DFT results

Within GFN1-xTB (tight binding), Ga2AlAs3 [I-4m2] (remark: without LO-TO splitting) is found to have a highest Γ-point phonon frequency of 334 cm^-1.
Ir5Co [Cmmm, No. 65] was studied in DFT (PBEsol), where its volume equals 13.5 Å3/atom.
Fe2Cr3O12 [P21/c] was studied in DFT (PBEsol) (remark: not the ground state), where its volume equals 14.5 Å3/atom.
PdTeI2 [P21/m, No. 11] was studied in TPSS (remark: doubtful: this method may have relaxed the cell to another structure than the given one), where its theoretical energy band gap equals 0.00 eV.
CO2 [R-3c] (at 1 GPa) was studied in rVV10, where its theoretical energy band gap equals 6.32 eV.
Na2SiSe3 [Cmc21, No. 36] (under biaxial strain of -1% in the (001) plane) was studied in M08-HX, where its theoretical lowest direct band-gap energy E_dir equals 5.423 eV.
Within SCAN, MgLa2O4 [Cmce, No. 64] is found to have an enthalpy of formation of -3.56 eV atom⁻¹.
Within vdW-DF2, MgLaYAl [F-43m, No. 216] is found to have a theoretical energy band gap of 0.00 eV.
IrSbP [P21/c, No. 14] (under biaxial strain of -0.8% in the (001) plane) was studied in SevenNet-0 (machine-learned potential), where its elastic strain energy equals 1.141 meV atom⁻¹ and its half-trace of the in-plane stress tensor (compression negative) equals -1.170 GPa.
Within hybrid DFT (HSE06), Pu4BiPb3 [Pm-3m, No. 221] (remark: not the ground state) is found to have a net magnetic moment μ of 2.72 μB/atom.
Within PET-OMat-S (machine-learned potential), CuAl2S3I [Cm, No. 8] is found to have a G_Hill of 25.49 GPa, a VRH Young's modulus of 64.58 GPa, a Voigt-Reuss-Hill Poisson ratio ν_VRH of 0.267, a longitudinal sound speed in the polycrystalline material of 4.745 km s⁻¹, a S-wave velocity of the polycrystalline material of 2.676 km s⁻¹ and a Debye temperature (elastic) of 313.0 K.
Within SevenNet-0+D3(BJ) (machine-learned potential), CsCdCO3H [P-6m2, No. 187] (remark: doubtful: it relaxed to a cell whose proportions differ from the given one's by over 8%; without LO-TO splitting) is found to have a highest Γ-point phonon frequency of 1394 cm^-1.